wurtzite aluminum nitride, Hf(Al)–Y(Al) center, charge -1, spin 1, about Cs symmetry, nucleus: Al with 4 N at 1.86 to 1.93 Å, 3.05 Å from the atom with the most spin; DD-PBE0 on HSE06 geometries; ²⁷Al nuclear quadrupole coupling constant (NQCC): -3.13 MHz; Voronoi atomic spin population ρ: 0.014 electrons